{"compound": "K4YBi3S8", "space_group": "R-3m", "method": "r2SCAN+rVV10", "net magnetic moment μ [μ_B/atom]": 0.00}
{"compound": "ScAl4N5", "space_group": "R3m", "method": "r²SCAN", "net magnetic moment μ [μ_B/atom]": 0.00}